Calculated properties

With r2SCAN+D3(BJ), we obtain for the (11-20) facet of delafossite ScAgO2 (9.6 Å thin film) an ionization potential of 4.92 eV.
With r2SCAN+rVV10, we obtain for Ni3Sb4O6F6 (I-43m) (remark: not the ground state) a maximum site-projected spin moment of 1.760 μB.
Calculations on La3As2S (Immm) with LDA yield a calculated E_gap of 0.00 eV.
Calculations on antimony incorporated on the tellurium sublattice (Sb_Te) in Cd7S3Se2Te2 (Imm2) (1 out of 4) with HSE06 (remark: doubtful) yield a net spin magnetisation per cell of 0.000 μB and a maximum site-projected spin moment of 0.000 μB.
Calculations on a neutral molybdenum-on-chromium antisite defect (Mo_Cr) (14-fold site) in Ta3Mo2Cr3N4 (P4mm) (48-atom host supercell) with PBEsol yield a density of states within about 0.4 eV of the Fermi energy of 0.372 states/eV per atom, a near-EF spin polarization of 10.42 %, a net spin magnetisation per cell of 6.864 μB and a maximum site-projected spin moment of 1.776 μB.
With r2SCAN+rVV10, we obtain for a neutral arsenic vacancy (V_As) in AuGeAs2 (I-42d) (32-atom host supercell) a density of states within about 0.4 eV of the Fermi energy of 0.409 states/eV per atom.
Calculations on the (11-20) facet of Na2SrO2 (P-3m1) (11.2 Å thin film) with MACE-MPA-0+D3(BJ) (machine-learned potential) yield a surface energy of 1.07 J/m².
Calculations on a neutral carbon vacancy (V_C) (next to 3 Ta and 2 W) in Ta3W5C3N5 (Pm) (32-atom host supercell) with HSE06 yield a density of states within about 0.4 eV of the Fermi energy of 0.274 states/eV per atom.
Calculations on the (100) facet of VOF (P41212) (9.2 Å thin film) with HSE06 yield a mean nearest-neighbour (NN) spacing of 1.904 Å, a separation of the film's two opposite outermost atomic planes of 8.947 Å and a smallest interatomic separation of 1.780 Å.
With HSE06, we obtain for the (001) facet of Ba2In2O5 (C2/m) (5.9 Å thin film) a conduction band minimum below the vacuum level of 3.28 eV.
With HSE06, we obtain for the (010) facet of Rh3GeBi2 (Cmc21) (10.1 Å thin film) a calculated E_gap of 0.00 eV.
Calculations on a neutral zirconium-on-ruthenium antisite defect (Zr_Ru) in ZrRuIrAl (F-43m) (32-atom host supercell) with mBJ (remark: doubtful: the moment doesn't fit the electron count, so bands are partly filled on this k-mesh) yield a net spin magnetisation per cell of 2.341 μB and a maximum site-projected spin moment of 0.866 μB.
With SevenNet-0 (machine-learned potential), we obtain for the (110) surface of AgCu2Al (P4mm) (6.5 Å film) a surface energy of 0.99 J/m².
With PET-OMat-S (machine-learned potential), we obtain for Cd2Zn3S2Te3 (R3m) (remark: without LO-TO splitting) a maximum zone-center phonon frequency (no LO-TO splitting) of 296 1/cm.
With HSE06, we obtain for sulfur incorporated on the tellurium sublattice (S_Te) in Zn3Se2Te (P63mc) (x_S = 25%) a calculated maximum gap around the Fermi energy of 1.457 eV and a calculated energy separation between the highest filled and lowest empty states of 1.457 eV.
With PBEsol+DMFT, we obtain for the (0001) surface of Mn (P63/mmc) (15.9 Å film) a highest long-lived on-site d-electron moment in the paramagnetic (PM) phase of 0.664 μB, a maximum equal-time d-shell moment of 2.267 μB and a quasiparticle mass enhancement of 1.642.
With PBEsol, we obtain for the (010) facet of ordered In0.2Ga0.8P0.2As0.8 (Imm2) (4.0 Å thin film) a surface energy of 0.55 J/m².
With LDA, we obtain for the (001) surface of V11Co (Immm) (6.1 Å film) a work function of 5.18 eV.
With r2SCAN, we obtain for the (11-20) facet of ordered Ba0.5Sr0.25Ca0.25 (R3m) (8.3 Å thin film) (remark: doubtful: the cells may differ in a second way, such as a distortion that only some of them made, so their differences needn't come from the stated change) a density of states within about 0.2 eV of the Fermi energy of 1.467 states/eV per atom.
Calculations on the (11-20) facet of ordered Cd0.25Zn0.75Se0.5Te0.5 (R3m) (8.4 Å thin film) with vdW-DF3-opt1 yield an ionization potential of 5.59 eV.
Calculations on the (0001) facet of NbAu4 (R-3m) (11.9 Å thin film) with MACE-MPA-0 (machine-learned potential) yield a surface energy of 0.63 J/m².
Calculations on the (11-20) facet of Au3AgZn4 (R-3m) (11.0 Å thin film) with r2SCAN (remark: doubtful) yield a density of states within about 0.2 eV of the Fermi energy of 0.319 states/eV per atom.
With AM05, we obtain for ordered CsSrAs0.5Sb0.5 (P4mm) a calculated maximum gap around the Fermi energy of 1.093 eV and a calculated energy separation between the highest filled and lowest empty states of 1.093 eV.
With AM05, we obtain for a neutral Ta vacancy in TaCoSi (Pnma) (24-atom cell) a density of states within about 0.4 eV of the Fermi energy of 0.637 states/eV per atom.
Calculations on the (11-20) surface of AuCoS2 (P63/mmc) (5.0 Å film) with SevenNet-l3i5 (machine-learned potential) yield a surface energy of 0.50 J/m².
With MACE-MPA-0 (machine-learned potential), we obtain for Al6PAs2Sb3 (Cm) an arithmetic mean of the Voigt and Reuss shear moduli of 29.72 GPa, a VRH Young's modulus of 77.20 GPa, a maximum phonon frequency at Γ (simulation cell) of 386.5 1/cm, a Poisson's ratio from the Hill-averaged bulk and shear moduli of 0.299, a Vickers hardness HV from an empirical formula of 4.488 GPa and a longitudinal sound speed in the polycrystalline material of 5.216 km/s.
With r2SCAN, we obtain for the (010) facet of Sr3NiAu (C2/m) (8.2 Å thin film) a mean nearest-neighbour (NN) spacing of 2.830 Å, a separation of the film's two opposite outermost atomic planes of 7.985 Å and a smallest interatomic separation of 2.221 Å.
With r2SCAN+SOC, we obtain for As substituting for Se (site 4 of 5) in CdHg3ZnSe5 (Imm2) (1 in 15) (remark: doubtful: it includes the strain energy of another functional's geometry) a substitutional energy of 1.65 eV.
Calculations on a neutral Mo vacancy (site 4 of 4) in Mo4S7Te (Cm) (24-atom cell, from the pure elements) with PET-OMat-S+D3(BJ) (machine-learned potential) yield a formation energy of 4.79 eV.
Calculations on a neutral molybdenum vacancy (V_Mo) (next to 6 Al and 8 Mo) in Mo4Al3 (I4/mmm) (35-atom host supercell) with r2SCAN yield a density of states within about 0.4 eV of the Fermi energy of 0.554 states/eV per atom.
Calculations on PtAg3 (R-3m) with EAM (force field) yield a c44 of 31.03 GPa, a Poisson's ratio from the Hill-averaged bulk and shear moduli of 0.356, a longitudinal sound speed in the polycrystalline material of 3.697 km/s, a polycrystalline transverse sound velocity of 1.748 km/s and a ΘD (elastic) of 232.0 K.
Calculations on Co substituting for Au in NaAuO2 (Cmcm) (1 in 8) with PBEsol yield a net spin magnetisation per cell of 2 μB and a maximum site-projected spin moment of 1.446 μB.